r²SCAN on HSE06 geometries predicts that substitutional copper (CuSi) in silicon-I (charge -2, spin 1/2, about Cs symmetry, nucleus: Si with 4 Si at 2.34 to 2.36 Å, 5.81 Å from the atom with the most spin) (remark: the isotropic part lacks core polarization) has a Fermi-contact hyperfine coupling a for silicon-29 of -15.3 MHz and an A_dip(²⁹Si) (A∥ = A_iso + 2A_dip) of -2.51 MHz.
ωB97M-V//PBE0-D3(BJ) in PySCF gives the gas-phase reaction ReCp(CO)2(PMe3) → ReCp(CO)(PMe3) + CO (remark: not checked against measurements; a ground state's spin is unsure) a bond-breaking enthalpy at 298 K of 290.3 kJ mol⁻¹.
BEEF-vdW on rescaled rev-vdW-DF2 geometries gives Mg in place of one Ir atom 2.3 Å below the Al/Ir-terminated IrAl(110) surface (remark: the same calculation in rev-vdW-DF2 missed its lab check on pure metals) a ΔE_sub (Mg from Mg(s), Ir to Ir(s)) of 1.30 eV and an E_segr from a like site at 4.4 Å depth to this site (negative if exothermic) of -0.64 eV.
DFT-HSE06 predicts that a copper atom occupying a silicon lattice site (CuSi) in alpha-quartz silica (P3_221) (energetically preferred configuration in each charge state) (remark: the supercell may bias an open shell's anisotropy; not checked against measurements) has a change in defect formation energy at -1.5% volumetric strain under hydrostatic deformation, charge state -1, Fermi level at the VBM of 24 meV, a change in defect formation energy at +1.5% volumetric strain under hydrostatic deformation, charge state -1, Fermi level at the VBM of -24 meV, a change in defect formation energy at -2% biaxial strain in the (001) plane for charge state -1, with the Fermi level at the VBM of 94 meV, a change in defect formation energy at +2% biaxial strain in the (001) plane for charge state -1, with the Fermi level at the VBM of -114 meV, an E_form(ε = -1%) − E_form(ε = 0), uniaxial σ ∥ [100], q = -1, E_F = E_V, lowest-energy orientation of 6 meV and an E_form(ε = +1%) − E_form(ε = 0), uniaxial σ ∥ [100], q = -1, E_F = E_V, lowest-energy orientation of -49 meV.
r²SCAN-D4//PBE0-D3(BJ) predicts that the gas-phase reaction Cu(acac)2 → Cu(acac) + acac (acac: acetylacetonate) (remark: not checked against measurements) has a ΔH_rxn at 298 K of 331.1 kJ mol⁻¹.
PBE0-D3(BJ)//ωB97X-D3(BJ) predicts that the reactant complex in the gas-phase reaction of HF with Si(O)(OSiH3)2 to give SiF(OH)(OSiH3)2 (singlet; second reactant: a molecular model of a silanone, which is an Si=O; surface modeled: silica) (remark: not checked against measurements) has an enthalpy relative to the separated reactants at 298 K of -57.9 kJ mol⁻¹.
DFT-r2SCAN gives an O vacancy holding one H in amorphous Ga-Zn oxide (Ga:Zn = 1:1) (charge -1, with H bonded to Zn at 1.63 Å, Zn at 1.77 Å, and 2.60 Å from the nearest O) (remark: a learned potential made the glass; this method's wavenumbers just missed their lab check) a highest harmonic wavenumber of H of 1580 1/cm and a net Bader charge of H of -0.42 e.
r²SCAN + a Boltzmann size-effect model gives InMgLi2 (Fm-3m) (monocrystalline with (001) top facet, current flow along [110], zero surface specularity) (remark: not checked against measurements; its bulk resistivity comes from a calculation that missed its lab check) a thin-film resistivity at 295 K and 5 nm thickness of 17.3 uOhm cm, a thin-film resistivity at 295 K and 10 nm thickness of 13.4 uOhm cm and a thin-film resistivity at 295 K and 20 nm thickness of 11.1 uOhm cm.